Calculated properties

We ran DD-PBE0 on HSE06 geometries on a H–Ga defect pair (H_i–Ga_Ti) in rutile titanium dioxide [P42/mnm, #136] (charge -1, spin 1/2, about C1 symmetry, nucleus: Ti with 6 O at 1.95 to 2.04 Å, with the most spin) (remark: not checked against measurements) and found that its quadrupole coupling eQVzz/h of ⁴⁷Ti is 15.3 MHz. When an extra Rh atom in borosilicate glass with four B to 15 Si (charge 0, mean over cells) is calculated with DD-PBE0 on r²SCAN geometries (remark: not checked against measurements; the glass is a bond-switching model), the barrier to migrate 10 Å from its lowest site is 0.79 eV. When a surface S atom (bonded to 3 O of the adsorbate; 1.1 Å above the adsorbate-free surface's top heavy atom) beside reacted O3 (split into 3 × O (on S and Zn)) on bare zinc-blende ZnS(110) (coverage 0.82 × 10¹⁴ cm⁻²) is calculated with HSE06 ΔSCF on r²SCAN+rVV10 geometries (remark: its lab check passed, but had no case like this; other products may be lower), the core-level S 2p3/2 binding energy (from the vacuum level of the adsorbate-free surface, calibrated to one measured line) is 172.29 eV and the core-level S 2p3/2 binding-energy shift (relative to the substrate's own line) is 5.24 eV. When V_O near the m-HfO2(001)/a-SiO2 interface (6.0 Å into the amorphous SiO2 from interface 1, total charge 0, reaction: Si-Si + HCl → Si-Cl + H-Si) is calculated with HSE06 hybrid DFT (remark: one path at one site in one model; the reactants have a lower arrangement; not checked against measurements), the forward barrier is 1.35 eV and the reaction energy (final less initial state) is -0.60 eV. When a S–Li defect pair (SN–LiAl) in wurtzite aluminum nitride [P63mc, #186] (charge +2, spin 3/2, about C3v symmetry, nucleus: Li with 4 N at 2.05 to 2.19 Å, 1 S at 2.30 Å and 3 Al at 2.58 Å, part of the defect, 2.05 Å from the atom with the most spin) is calculated with HSE06 hybrid DFT (remark: the ground state is unsure), the principal ⁷Li hyperfine value (smallest in size) is 5.45 MHz, the principal ⁷Li hyperfine value (middle in size) is 10.8 MHz and the principal ⁷Li hyperfine value (largest in size) is 10.8 MHz. When an O atom (bonded to 3 In and 1 Zn; 2.98 Å from the defect) at interstitial H (charge +1; as a hydroxyl; nearest metals Zn at 2.2 Å, In at 2.6 Å, In at 2.7 Å, In at 2.7 Å and In at 2.9 Å) in amorphous In-Zn oxide (In:Zn = 1:1) is calculated with r2SCAN meta-GGA (remark: such values missed their lab check; a learned potential made the glass), the quadrupole coupling C_Q of ¹⁷O is 3.46 MHz and the field-gradient asymmetry η is 0.84. When an ordered monolayer of the amine C18H39N (R-NH2 → RNH2*, R = octadecyl) on bare WC(0001), ending in W (surface density 4.55 molecules per nm², 1 in each cell) is calculated with BEEF-vdW on rev-vdW-DF2 geometries (remark: not checked against measurements), the reaction energy per molecule (from the uncoated surface and the gas, negative if favourable) is -1.84 eV and the work function of the uncoated surface is 5.09 eV. When the reactant complex of the gas-phase protolysis Ta((CH3)3CN)(N(CH3)2)3 + CH3CH(CH3)OH → Ta(CH3CH(CH3)O)((CH3)3CN)(N(CH3)2)2 + HN(CH3)2 (singlet) is calculated with ωB97X-D3(BJ), the H-N distance (bond that the reaction forms) is 2.07 Å and the H-N Mayer bond order (bond that the reaction forms) is 0.03.